First-principles data

Task: estimate the r²SCAN result for ScZnIn [P63mc].
Answer: scandium electric field gradient (Vzz) -2.04 ×10²¹ V/m², asymmetry parameter η of the Sc EFG tensor 0.00, abs(CQ) for Sc 10.8 MHz, highest Sc NQR frequency 2.32 MHz, zinc electric field gradient (Vzz) 2.18 ×10²¹ V/m² and asymmetry parameter η of the Zn EFG tensor 0.00

Q: What does r2SCAN+rVV10 give for Rb3Ba2NpTe6 [C2/m]?
A: The effective mass of holes at 2° to the a-axis is 1.8 m_e, the valence-band hole effective mass at an angle of 2° to the reciprocal axis c* is 7.1 m_e and the b-axis hole mass mh,b is 8.4 m_e.

Q: What does r²SCAN give for hexagonal Sc3AlN2 [P6_3/mmc, hexagonal]?
A: The density of electronic states at εF is 0.35 per eV per atom.

Task: estimate the r²SCAN result for tetragonal SrAu5Zn [I-4m2, tetragonal] (remark: elastically unstable).
Answer: stiffness matrix element C11 99.7 GPa, stiffness matrix element C12 126 GPa, stiffness matrix element C13 73.6 GPa, stiffness matrix element C33 183 GPa, stiffness matrix element C44 18.1 GPa and stiffness matrix element C66 14.0 GPa

Q: What does r²SCAN give for Ti3RhSi3 [Cmcm]?
A: The number of 3d electrons per titanium atom in filled states is 3.0, the barycentre of the filled part of the Ti 3d band referenced to the Fermi energy is -1.80 eV, the number of 4d electrons per rhodium atom in filled states is 8.4, the barycentre of the filled part of the Rh 4d band referenced to the Fermi energy is -3.50 eV, the number of 3p electrons per silicon atom in filled states is 3.0 and the barycentre of the filled part of the Si 3p band referenced to the Fermi energy is -3.93 eV.

Q: What does r²SCAN give for hexagonal GaTi4N3 [P6_3/mmc, hexagonal]?
A: The 4s-projected local density of states at the Fermi level per eV per gallium atom is 0.006, the 4p-projected local density of states at the Fermi level per eV per gallium atom is 0.035, the 3d-projected local density of states at the Fermi level per eV per titanium atom is 0.31 and the 2p-projected local density of states at the Fermi level per eV per nitrogen atom is 0.022.

Task: estimate the r2SCAN+rVV10 result for rhombohedral Rb3K2CuSb2 [R-3m, rhombohedral].
Answer: conduction-band effective mass parallel to the ab plane 0.23 m_e and effective mass of electrons along the crystallographic c axis 0.21 m_e

Q: What does r²SCAN give for B2 LiMg [Pm-3m, cubic]?
A: The theoretical energy gap is 0.00 eV.

Task: estimate the r²SCAN result for TiMoB3 [Cmcm].
Answer: σ_abs/V for a small spherical nanoparticle in water at λ = 400–700 nm 13 μm²/μm³ and σ_abs/V for a small spherical nanoparticle in water at λ = 700–1350 nm 4.4 μm²/μm³

Task: estimate the r2SCAN+U result for monoclinic FeSn2F6 [P2_1/c, monoclinic].
Answer: V/N 19.0 Å^3/atom

Task: estimate the r2SCAN+U result for Co2Te3O8 [C2/c].
Answer: Co-projected spin moment magnitude from a calculation with spin-orbit coupling 2.59 μ_B

Task: estimate the HSE06 result for monoclinic C12S2Cl10 [C2/c, monoclinic].
Answer: theoretical minimum direct band gap 3.64 eV and theoretical band gap in the presence of spin-orbit coupling 3.52 eV

Q: What does r²SCAN give for Zr2SnC MAX phase [P63/mmc]?
A: The average partial charge on zirconium by Bader partitioning is 1.61 e, the average partial charge on tin by Bader partitioning is -1.00 e and the average partial charge on carbon by Bader partitioning is -2.21 e.

Q: What does r²SCAN give for tetragonal MgGa2Bi [P4/mmm, tetragonal]?
A: The magnesium electric field gradient (Vzz) is 1.07 ×10²¹ V/m², the asymmetry parameter η of the Mg EFG tensor is 0.00, the abs(CQ) for Mg is 5.15 MHz, the highest Mg NQR frequency is 1.54 MHz, the gallium electric field gradient (Vzz) is -2.54 ×10²¹ V/m² and the asymmetry parameter η of the Ga EFG tensor is 0.45.

Q: What does r²SCAN give for hexagonal Sc3Zr3MnAs2 [P-62m, hexagonal]?
A: The net magnetic moment μ is 0.00 μB per atom.

Task: estimate the HSE06 result for rhombohedral Li3Y3USe8 [R-3m, rhombohedral].
Answer: theoretical minimum direct band gap 2.28 eV

Q: What does r2SCAN+rVV10 give for orthorhombic SrTe3S6 [Cmc2_1, orthorhombic]?
A: The average electron effective mass is 0.55 m_e.

Task: estimate the r²SCAN result for monoclinic Mg8Rh2Ir [C2/m, monoclinic].
Answer: perceptual lightness L* 77, a* 2, CIELAB b* (+ yellow, − blue) 3 and colour coordinate C* (CIELAB) 4

Task: estimate the r2SCAN+rVV10 result for K2PtAs2Se6 [P-3].
Answer: potassium electric field gradient (Vzz) -0.63 ×10²¹ V/m², asymmetry parameter η of the K EFG tensor 0.00, abs(CQ) for K 0.915 MHz, highest K NQR frequency 0.457 MHz, arsenic electric field gradient (Vzz) -16.0 ×10²¹ V/m² and asymmetry parameter η of the As EFG tensor 0.00

Q: What does r2SCAN+rVV10 give for orthorhombic chromium antimony triselenide (CrSbSe3) [Pnma, orthorhombic]?
A: The electron effective mass along the a axis is 0.85 m_e, the effective electron mass in the b direction is 1.4 m_e and the effective mass of electrons along the crystallographic c axis is 1.7 m_e.

Q: What does r²SCAN give for orthorhombic La3YAu2 [Pmc2_1, orthorhombic]?
A: The ρλ along the worst axis is 42.2 ×10⁻¹⁶ Ω m².

Q: What does r²SCAN give for tetragonal Sc5AuGa2 [I4/mcm, tetragonal]?
A: The theoretical band gap in the presence of spin-orbit coupling is 0.00 eV.

Task: estimate the r²SCAN result for hexagonal PrRh3B2 [P6/mmm, hexagonal].
Answer: interband contribution to ε2 at 0.5 eV 30, interband contribution to ε2 at 0.75 eV 33, interband contribution to ε2 at 1 eV 27, interband contribution to ε2 at 1.25 eV 32, interband contribution to ε2 at 1.5 eV 28 and interband contribution to ε2 at 2 eV 16

Task: estimate the r²SCAN result for hexagonal Ba3Ga2Al3 [P6_3/mmc, hexagonal].
Answer: unscreened Drude plasma frequency ħω_p 2.61 eV, lowest bare plasma energy over all polarisations 2.35 eV, energy of the lowest-lying plasmon 10.52 eV, solar absorptance of an opaque sample 47 %, VLT (10 nm film) 23 % and spectral width of the hyperbolic regime 0.00 eV

Task: estimate the r2SCAN+U result for monoclinic Ra3U4O12 [C2/m, monoclinic].
Answer: number of 6d electrons per uranium atom in filled states 1.6, DOS-weighted average of E − E_VBM over occupied U 6d states -4.98 eV, number of 5f electrons per uranium atom in filled states 2.7, DOS-weighted average of E − E_VBM over occupied U 5f states -2.05 eV, number of 2p electrons per oxygen atom in filled states 4.8 and DOS-weighted average of E − E_VBM over occupied O 2p states -4.05 eV

Q: What does r²SCAN give for Mg3PdZn [C2/m]?
A: The interband contribution to ε2 at 3 eV is 7.1 and the interband contribution to ε2 at 5 eV is 2.9.

Task: estimate the r²SCAN result for trigonal Sr3Ga2ZrO8 [P-3m1, trigonal].
Answer: number of 2p electrons per oxygen atom in filled states 5.1 and DOS-weighted average of E − E_VBM over occupied O 2p states -1.92 eV

Q: What does r2SCAN shifted to the HSE06 gap give for monoclinic Nd2NF3 [C2/m, monoclinic] (remark: 4f levels left out)?
A: The optical absorption edge at 1 μm⁻¹ (direct transitions only) is 4.69 eV, the theoretical absorption onset relative to the band gap is 0.65 eV, the optical absorption edge at 10 μm⁻¹ (direct transitions only) is 4.96 eV, the direct contribution to the absorption coefficient at 589 nm is 0.00 per μm and the ideal PCE at 0.5 μm absorber thickness (direct transitions only) is 0.0 %.

Q: What does r²SCAN give for rhombohedral Sc4RuInGa2 [R-3m, rhombohedral]?
A: The formation energy is -0.61 eV/atom.

Task: estimate the r²SCAN result for tetragonal Hf4VN4 [I4/m, tetragonal].
Answer: formation energy -1.62 eV/atom

Task: estimate the r²SCAN result for NaBi3O4At2 [Amm2].
Answer: electron DOS mass mde 0.45 m_e, effective density of states in the conduction band at room temperature 7.6e+18 per cm³, energy separation to the next conduction band 0.48 eV, mh* 0.79 m_e, m*_DOS,h 2.3 m_e and valence-band effective DOS at room temperature 8.5e+19 per cm³

Q: What does HSE06 give for orthorhombic LuTeCl [Pmmn, orthorhombic]?
A: The theoretical minimum direct band gap is 2.10 eV, the theoretical band gap in the presence of spin-orbit coupling is 1.70 eV and the theoretical smallest same-k valence-to-conduction gap with SOC is 2.01 eV.